crystal; symmetry; case; method; remark; result
triniobium aluminide; Pm-3n, cubic; Cl at a vacancy of Nb near Nb on Al's site; RPBE + defect scattering theory; "not checked against measurements; the lattice has imaginary phonons in one or more functionals; may not be converged with the cell's size; may depend on the cell's size"; residual resistivity per atomic percent in the dilute limit 54.3 μΩ cm per at.%
gaseous SnMe3(OPh); -; name: trimethyl(phenoxo)tin; binary-encounter-Bethe (BEB) theory on G0W0 levels//ωB97X-D3(BJ); this method missed its lab check; peak value of the total electron ionisation cross-section Q_ion 29.7 Å²